First-principles data

| formula | case | theory | remark | surface segregation energy from an interstitial site in bulk Mo, solute at its most stable site on either fracture surface (negative if bound) [eV] |
|---|---|---|---|---|
| B at the Σ7 (321)[-111] symmetric tilt grain boundary in bcc Mo | one solute atom per 0.93 nm² | r²SCAN | not checked against measurements | -2.27 |